First-principles data

The (101) facet of vanadium diantimonide (space group I4/mcm, No. 140) was studied in DFT-PBE, where its work function equals 4.18 eV. 950 °C-grown CuAlS₂ + 3% CuGaS₂ alloy (anion share 1, Cu share 1, Be dopant at 10^19.6 atoms/cm³) was studied in VASP (PBEsol with hybrid band edges), where its log10 of the holes per cm³ equals 14.55, its log10 of the compensating charge per cm³ equals 19.44 and its supersaturation equals -0.190 eV. the Rh(100) surface kept at 400 K and dosed with palladium at 0.02 ML/s was studied in PBE barriers and bonds in kinetic Monte Carlo, where its log10 of the islands per cm² equals 12.44 and its seed left bare at 1 ML equals 16.8 %. Within r²SCAN+rVV10, BaTe₂O₇ (space group I4/mmm, No. 139) (spin-paired calculation) is found to have a volume of 12.5 Å³/atom.